Computed values

With r²SCAN+rVV10//rev-vdW-DF2, we obtain for the BN(a) → B(a) + N(a) dissociation step on the Al/Co-terminated CoAl(110) facet (remark: not checked against measurements; the slab's lower magnetic state isn't used) a reaction energy (each species adsorbed separately) of 0.00 eV. With LAK on r²SCAN geometries, we obtain for a Ga atom (bonded to 4 O at 1.81 to 1.92 Å) in amorphous Ga-Zn oxide (Ga:Zn = 5:1) (defect-free, quenched sample 2) (remark: such values missed their lab check; a learned potential made the glass; the sign means little, as η is near 1) a quadrupole coupling C_Q of ⁷¹Ga of 14.7 MHz. Calculations on layered hexagonal GaN doped with 16.7 cat% Lu, held flat (in-plane lattice fixed to that of wurtzite (0001) at +2% biaxial strain, one Ga40Lu8N48 special quasirandom structure) with HSE06 on r²SCAN+rVV10 geometries (remark: not checked against measurements) yield a highest filled level relative to the wurtzite film's (aligned at the anions) of 0.55 eV and a lowest empty level relative to the wurtzite film's (aligned at the anions) of 0.24 eV. Calculations on the aqueous cleavage of the Si-F bond of Si(OSiH3)3-F (a cluster model of fluorinated SiO2) by OH⁻ (3 extra explicit H2O, [etchant] = 1 M, associative pathway) with ωB97M-V/SMD//B3LYP-D4 (remark: this method missed its lab check; no saddle was found, so a constrained structure stands in for it) yield an electronic energy of the first transition state relative to the separated reactants (Si-O forms) of -26.6 kJ/mol. With B2GP-PLYP-D3(BJ)//ωB97X-D3(BJ), we obtain for the gas-phase electron–InH3(NH3) collision process yielding the InH2(NH3)⁺ fragment ion, a neutral H atom and 2 free electrons (remark: not checked against measurements) a thermochemical threshold energy at 0 K of 8.65 eV. With transition-state theory on HSE06-D3(BJ)//r²SCAN+rVV10 (no better than guessing on published processes), we obtain for the initial uptake of PCl3 with no inhibitor on Si0.5Ge0.5(100)-(2×1), with one H on each dimer atom versus amorphous SiO2 with 4.1 OH per nm² (under 10 Pa of precursor) (remark: r2SCAN+rVV10 missed its lab check on sticking probabilities; first steps on ideal surfaces, not a film's selectivity; one patch of a glass that a learned potential made; the slab has a lower form; this approach missed its lab check on selectivity; uptake on H-terminated SiGe may be too low) a log10 of the uptake rate on H-terminated SiGe over that on SiO2 (400 °C) of -0.4. Calculations on gaseous CrOF⁻ (quintet, anion of: fluorooxochromium) with ωB97X-D3(BJ) yield a Hirshfeld charge on the Cr atom of 0.11 e, a Hirshfeld charge on the O atom of -0.65 e, a Hirshfeld charge on the F atom of -0.46 e, a Hirshfeld spin population on the Cr atom of 3.99, a Hirshfeld spin population on the O atom of -0.05 and a Hirshfeld spin population on the F atom of 0.06. Calculations on randomly placed Si atoms on Co sites in CoSi2 (Fm-3m) (2.9 per 100 lattice sites, or 9% of the Co sites) with DFT-PBEsol yield a density of 4.89 g/cm³ and a volume change from the perfect crystal with as many sites (uncertain by 0.5 points or more) of 1.7 %.